## (101) face of α-cristobalite (SiO₂) bearing 4.9 single silanols (≡Si–OH) per square nanometre, reaction O-InMe(dmp)* + H2O → O-In(OH)(dmp)* + CH4 (co-reactant's ligand exchange; following O-H* + InMe2(dmp) → O-InMe(dmp)* + CH4; the grafted In is bonded to one O of the surface; dmp = 3-dimethylaminopropyl), 1.63 nm² cell
transition-state theory on r2SCAN+rVV10 results
remark: this method missed its lab check on barriers
log10 of the rate constant of crossing the barrier in s⁻¹ (from the adsorbed state, 300 °C): 2.3
log10 of the rate constant of crossing the barrier in s⁻¹ (from the adsorbed state, 400 °C): 3.8

## unpassivated, adsorbate-free Si(001) surface, 2×1, reaction SiH2Br2(g) → SiH2Br* + Br* (dissociative adsorption; the two halves go to the two atoms of one dimer) at whichever two nearby dimer atoms give the lowest path (bare Si and bare Si), 2.36 nm² cell
transition-state theory on HSE06-D3(BJ)//r2SCAN+rVV10 results
remark: r2SCAN+rVV10 missed its lab check on barriers
log10 of the rate constant of crossing the barrier in s⁻¹ (from the adsorbed state, 400 °C): 11.1
log10 of the rate constant of crossing the barrier in s⁻¹ (from the adsorbed state, 600 °C): 11.3
log10 of the rate constant of crossing the barrier in s⁻¹ (from the adsorbed state, 800 °C): 11.4